## LiAlSi2O6 in C222, Hg substituting for Al, 1 in 4
optB88-vdW results
remark: doubtful: it includes the strain energy of another functional's geometry
substitution energy: 8.98 eV

## Nb2Mo2S5Se3 in P1, P substituting for Se (site 1 of 3), 1 in 6
r2SCAN results
remark: doubtful: it includes the strain energy of another functional's geometry
substitution energy: 1.48 eV

## Ba2CuZn3Sn4 in C222, Ge substituting for Sn (site 1 of 3), 1 in 12
PET-MAD-S 1.6 (machine-learned potential) results
substitution energy: 0.24 eV

## Ga4NP2As in Cm, monoclinic, O substitutional on P (site 2 of 2), substituted fraction x = 1/8
r2SCAN results
substitution energy: -0.98 eV

## MnRhP in P-62m, hexagonal, Cl substitutional on P (next to 3 Mn and 6 Rh), substituted fraction x = 1/9
PET-OMat-S (machine-learned potential) results
substitution energy: 3.43 eV

## CsBi2Br7 in P-1, triclinic, Pb substitutional on Bi (site 2 of 2), substituted fraction x = 1/8
PBEsol results
substitution energy: 0.80 eV

## Tl3PO4 in P63, hexagonal, Sn substitutional on P, substituted fraction x = 1/4
r2SCAN+SOC results
remark: doubtful: it includes the strain energy of another functional's geometry
substitution energy: 6.16 eV

## Sc3GaCN in P-3m1, Hf substituting for Sc (next to 3 C), 1 in 18
r2SCAN results
substitution energy: -1.22 eV

## Cd5S3Se2 in Cm, monoclinic, P substitutional on S (site 1 of 2), substituted fraction x = 1/9
MS-B86bl results
remark: doubtful: it includes the strain energy of another functional's geometry
substitution energy: 2.23 eV

## La2PtAl in R3m, Sn substituting for Al, 1 in 8
PET-OMAD-S (machine-learned potential) results
remark: doubtful: it relaxed to a cell whose proportions differ from the given one's by over 8%
substitution energy: -0.26 eV

## ilmenite CdSnO3 in R-3, Hf substituting for Sn, 1 in 8
r2SCAN+D3(BJ)-ATM results
remark: doubtful: it includes the strain energy of another functional's geometry
substitution energy: -5.31 eV

## orthorhombic PtSi in Pnma, Be substituting for Pt, 1 in 16
rMS-RPBEl results
remark: doubtful
substitution energy: 2.07 eV

## InGaS3 in P61, hexagonal, Si substitutional on Ga, substituted fraction x = 1/6
r2SCAN results
substitution energy: 1.37 eV

## Ba2RuRhGe2 in P-4m2, Pt substituting for Rh, 1 in 4
LDA results
remark: doubtful: it includes the strain energy of another functional's geometry
substitution energy: -0.18 eV

## zinc-blende GaN in F-43m, cubic, W substitutional on Ga, substituted fraction x = 1/16
HSE06 results
remark: doubtful: it includes the strain energy of another functional's geometry
substitution energy: 4.60 eV

## TiNi3Si8 in C2/m, monoclinic, Sb substitutional on Si (site 2 of 4), substituted fraction x = 1/24
r2SCAN+SOC results
remark: doubtful: it includes the strain energy of another functional's geometry
substitution energy: 2.03 eV